First-principles data

amorphous In-Ga oxide (In:Ga = 2:1), In atom (bonded to 5 O; to 6 O without the defect; 3.84 Å from the defect) at interstitial H (charge -1; as a hydroxyl; nearest metals In at 2.4 Å, In at 2.5 Å, In at 2.5 Å, In at 2.9 Å and Ga at 3.2 Å) / r2SCAN (remark: such values missed their lab check, which had only other elements; a learned potential made the glass; it may ionize in a larger cell; metals trap two of the electrons, and in HSE06 such forms are almost never as stable as charge +1; includes a lasting rearrangement of the glass) / ¹¹⁵In quadrupole coupling C_Q (eQV_zz/h) 153 MHz / electric field gradient asymmetry parameter 0.70